Simulation summary

[DFT-HSE06] H interstitial near where HfO2 meets the (0001) face of GaN, 1.2 Å into the GaN from interface 1, the Ga face, (0001), of GaN against HfO2, bonded to 1 N at charge +1, bonded to 1 Ga + 1 Hf at charge -1 (remark: one site in one model; its depth differs with its charge): total spin magnetic moment (q = -1) = 0.00 μ_B, H–Hf bond length, the shortest bond of the H atom, in charge state -1 = 1.948 Å, Q(H) from IAO analysis, charge state -1 = -0.24 e
[DFT-HSE06] Si on Ga's site with added H near the interface of pseudomorphic Al0.25Ga0.75N on GaN(0001), 4.2 Å into the Al0.25Ga0.75N from interface 1, the Ga face, (0001), of GaN against Al0.25Ga0.75N (remark: one site in one model; the passivant doesn't stay bonded at the defect): total spin magnetic moment (q = +1) = 1 μ_B, largest atomic Hirshfeld spin population, on Ga, charge state +1 = 0.31 μ_B
[DFT-HSE06] O vacancy in the interfacial region between an amorphous Al2O3 film and the ZnO(11-20) substrate, 5.3 Å from interface 1 in a-Al2O3, coordinated by 3 Al (remark: one site in one model): total spin magnetic moment (q = 0) = 0.00 μ_B, R_min(Al-Al) across the vacancy (charge 0) = 2.80 Å
[DFT-HSE06] V_O + N near the interface of a-La2O3 on a-HfO2, 0.5 Å from interface 1 on the amorphous HfO2 side (remark: one site in one model): total spin magnetic moment (q = -1) = 0.00 μ_B, N–Hf bond length, the shortest bond of the N atom, in charge state -1 = 1.999 Å, Q(N) from IAO analysis, charge state -1 = -0.77 e
[DFT-HSE06] oxygen vacancy near the GeO2/Ge(110) interface, 0.3 Å from interface 1 in a-GeO2, coordinated by 2 Ge (remark: one site in one model; the carrier is trapped on other atoms nearby): total spin magnetic moment (q = -1) = 1 μ_B, R_min(Ge-Ge) across the vacancy (charge -1) = 2.49 Å, largest atomic Hirshfeld spin population, on Ge, charge state -1 = 0.40 μ_B
[DFT-HSE06] interstitial-type O defect near the boundary of non-crystalline Al2O3 on non-crystalline InGa3Zn2O8, 0.8 Å into amorphous InGa3Zn2O8 from interface 1, bonded to 1 O + 1 Zn at charge +1 and to 1 Al + 1 Ga + 1 Zn at charge -2 (remark: one site in one model; the defect moves or rebonds away from this site; its depth differs with its charge): total spin magnetic moment (q = -1) = 1 μ_B, O–Ga bond length, the shortest bond of the O atom, in charge state -1 = 1.956 Å, Q(O) from IAO analysis, charge state -1 = -0.55 e, largest atomic Hirshfeld spin population, on O, charge state -1 = 0.74 μ_B
[DFT-HSE06] gallium vacancy near the interface of Al2SiO5 with the (0001) surface of GaN, 0.8-Å depth in GaN relative to interface 1, (0001) (Ga-polar) GaN face adjoining Al2SiO5, bonded to 3 N plus 1 O atoms (remark: one site in one model): total spin magnetic moment (q = -3) = 0.00 μ_B, closest O···N approach across the vacancy at charge state -3 = 3.21 Å
[DFT-HSE06] interstitial-type O defect near the boundary of non-crystalline Al2O3 on non-crystalline In3GaZn2O8, 3.4 Å deep in amorphous In3GaZn2O8 measured from interface 2, 0 state with 1 In, 1 O and 1 Zn neighbours, -2 state with 1 In and 2 Zn neighbours (remark: one site in one model): total spin magnetic moment (q = 0) = 0.00 μ_B, nearest-neighbor distance of the O atom, to O, charge state 0 = 1.443 Å, Q(O) from IAO analysis, charge state 0 = -0.54 e
[DFT-HSE06] an N vacancy with added Cl near the interface of Si3N4 on Si(001), 0.1 Å into the Si from interface 1 (remark: one site in one model): total spin magnetic moment (q = +2) = 0.00 μ_B, Cl–Si bond length, the shortest bond of the Cl atom, in charge state +2 = 2.228 Å, Q(Cl) from IAO analysis, charge state +2 = -0.17 e
[DFT-HSE06] Hf_Si near the interface of amorphous SiO2 capped with orthorhombic Hf0.5Zr0.5O2(100), 1.0 Å from interface 2 in a-SiO2, coordinated by 5 O (remark: one site in one model): total spin magnetic moment (q = +2) = 0.00 μ_B, Hf–O bond length, the shortest bond of the Hf atom, in charge state +2 = 1.983 Å, Q(Hf) from IAO analysis, charge state +2 = 1.61 e
[DFT-HSE06] interstitial H near the amorphous Al2O3/β-Ga2O3(-201) interface, 5.0 Å into the β-Ga2O3 from interface 2, bonded to 1 O at charge +1, bonded to 2 Ga at charge -1 (remark: one site in one model): total spin magnetic moment (q = +1) = 0.00 μ_B, H–O bond length, the shortest bond of the H atom, in charge state +1 = 0.984 Å, Q(H) from IAO analysis, charge state +1 = 0.38 e
[DFT-HSE06] interstitial H near the amorphous SiO2/β-Ga2O3(-201) interface, within amorphous SiO2, 1.6 Å off interface 2, attached to 1 O in charge state q = +1, to 1 Ga in charge state q = -1 (remark: one site in one model; its depth differs with its charge): total spin magnetic moment (q = +1) = 0.00 μ_B, H–O bond length, the shortest bond of the H atom, in charge state +1 = 0.962 Å, Q(H) from IAO analysis, charge state +1 = 0.42 e